Computed values

Q: What does PBE+D3(BJ) give for tetragonal bismuth chloride oxide (at 6 gigapascals)?
A: The low-frequency dielectric constant is 27.5.

Task: estimate the PBE result for gallium(III) nitride (GaN) (lattice fixed to that of AlN).
Answer: low-frequency dielectric constant 9.4
Experimentally, unstrained GaN (wurtzite, P63mc) has a static permittivity of 9.

Task: estimate the PBEsol result for wurtzite BAs (P63mc).
Answer: low-frequency dielectric constant 9.8

Q: What does LDA give for rhombohedral InScZnO4 (R3m, no. 160)?
A: The low-frequency dielectric constant is 13.1.

Task: estimate the PBEsol result for willemite-II silicon nitride (I-43d, no. 220).
Answer: low-frequency dielectric constant 9.4
Experiment gives Si3N4 (phase not stated) a static permittivity of 7 (microwave).

Q: What does PBEsol give for wurtzite beryllium telluride (P6_3mc, no. 186) ([11-20] axis strained uniaxially by +0.75%)?
A: The low-frequency dielectric constant is 8.4.

Q: What does PBEsol give for monoclinic SrSnS2 (P2_1/c, no. 14) (lattice fixed to that of BaSnS2)?
A: The low-frequency dielectric constant is 18.8.

Task: estimate the PBEsol result for rhombohedral ordered MgS0.5Se0.5 (R3m, no. 160).
Answer: low-frequency dielectric constant 7.1